At the r²SCAN+rVV10 level, Hg3S2Te (space group Cc, No. 9) (remark: may be too low, without LO-TO splitting) shows a frequency of the highest phonon mode of 272 cm⁻¹.
According to HSE06+SOC, electrons as charge carriers in BiGaO6Te (space group P312, No. 149) has a S at carrier concentration 1e+18 cm⁻³ and T = 900 K of -624 μV/K, a S at carrier concentration 1e+19 cm⁻³ and T = 900 K of -427 μV/K, a S at carrier concentration 1e+20 cm⁻³ and T = 900 K of -239 μV/K and a S at carrier concentration 1e+21 cm⁻³ and T = 900 K of -94 μV/K.
At the r2SCAN level, Pt3Pu (space group Pm-3m, No. 221) shows a DOS at the Fermi level (SOC included) of 0.95 per eV per atom.
According to HSE06, the In 3d5/2 level in calcium ferrite-type In2O4Sr has a BE relative to the VBM of 439.17 eV.
According to r2SCAN, CuN6O12PbTl2 (space group Fmmm, No. 69) has a Tl rms displacement from equilibrium along a, ⟨u_a²⟩^(1/2), at 298 K of 0.221 Å, an rms displacement u_rms of Tl along [010] at T = 298 K of 0.189 Å, a √⟨u_c²⟩ of Tl at 298 K of 0.207 Å, a Pb rms displacement from equilibrium along a, ⟨u_a²⟩^(1/2), at 298 K of 0.112 Å, an rms displacement u_rms of Pb along [010] at T = 298 K of 0.114 Å and a √⟨u_c²⟩ of Pb at 298 K of 0.119 Å.
According to r2SCAN, GeMn2 (space group P63/mmc, No. 194) (300 K) (remark: metallic, and in good metals electrons carry most of the heat; the lattice part leaves out scattering by electrons, so may be too high) has a lattice thermal conductivity along the a axis of 3.7 W/mK, a κph ∥ b of 3.7 W/mK and a LTC along the c-axis of 6.5 W/mK.
At the r2SCAN level, beta-SnF2 (space group P212121) shows a formation energy per atom of -2.40 eV atom⁻¹. Measurements on SnF2 (C2/c) find a formation enthalpy of -648.5 kJ/mol (298.15 K).
At the r²SCAN+rVV10 and r²SCAN level, CaGeSe2 (space group Pm, No. 6) (remark: signs depend on the cell's orientation) shows a piezoelectric strain tensor component d11 of -12.3 pC/N, a piezoelectric strain tensor component d12 of 7.7 pC/N, a piezoelectric strain tensor component d13 of -2.4 pC/N, a piezoelectric strain tensor component d15 of -7.3 pC/N, a piezoelectric strain tensor component d24 of 33.5 pC/N and a piezoelectric strain tensor component d26 of -39.9 pC/N.
According to r²SCAN+rVV10, CdDy2S4 (space group Fd-3m, No. 227) has an rms atomic displacement of dysprosium per Cartesian direction at 0 K of 0.036 Å, an rms atomic displacement of cadmium per Cartesian direction at 0 K of 0.043 Å and an rms atomic displacement of sulfur per Cartesian direction at 0 K of 0.052 Å.
According to HSE06+SOC, electrons as charge carriers in C6H18O8P2Zn (space group C2/c, No. 15) has a max. power factor/τ (T = 300 K) of 5.7 ×10¹⁰ W/(m K² s), a max. power factor/τ (T = 600 K) of 12 ×10¹⁰ W/(m K² s) and a max. power factor/τ (T = 900 K) of 16 ×10¹⁰ W/(m K² s).
At the r²SCAN+rVV10 level, Sc2Se3 (space group P21/m, No. 11) (600 K) shows a lattice thermal conductivity along the a axis of 1.6 W/mK, a κph ∥ b of 2.9 W/mK and a LTC along the c-axis of 1.5 W/mK.
At the r²SCAN+SOC level, p-type carriers in As4BeMgSn2 (space group I-4, No. 82) (remark: The undoped crystal's own electrons and holes change the coefficient by 10 μV/K or more up to 10¹⁸ per cm³ at 900 K, and the second set's often at heavier doping and lower temperature too. Those values hang on the gap, and on giving electrons and holes the same relaxation time. r2SCAN usually makes a gap too narrow. HSE06 gives these bands a gap of 1.20 eV) shows a S at carrier concentration 1e+18 cm⁻³ and T = 600 K of 569 μV/K, a S at carrier concentration 1e+19 cm⁻³ and T = 600 K of 374 μV/K, a S at carrier concentration 1e+20 cm⁻³ and T = 600 K of 198 μV/K and a S at carrier concentration 1e+21 cm⁻³ and T = 600 K of 83 μV/K.
According to r²SCAN+U and HSE06, FeCrO4F (space group C2/c) has a total (electronic + ionic) dielectric constant of 12.4.
At the r²SCAN+rVV10 and r²SCAN level, CdMgTe2 (space group Pmc21, No. 26) shows a C11 of 58.9 GPa, a C12 of 33.9 GPa, a C13 of 28.3 GPa, a C22 of 57.4 GPa, a C23 of 27.7 GPa and a C33 of 67.7 GPa.
At the r²SCAN and r²SCAN+rVV10 level, Sn3GeSe4 (space group Pm) (remark: signs depend on the cell's orientation) shows a r42 Pockels coefficient of -0.62 pm/V, a r53 Pockels coefficient of -0.42 pm/V, a r13 Pockels coefficient of -0.35 pm/V and a r21 Pockels coefficient of -0.25 pm/V.
According to r²SCAN+rVV10, NaBr·2H2O (space group P21/c, No. 14) (remark: without LO-TO splitting) has a top zone-centre optical mode of 3673 cm⁻¹.